| compound | symmetry | system | theory | remark | surface energy γ [J/m²] |
|---|---|---|---|---|---|
| (010)-oriented HgP₄ surface | P2₁/c | 13.0 Å thick layer | DFT (LDA) | doubtful: it includes the strain energy of another functional's geometry | 0.74 |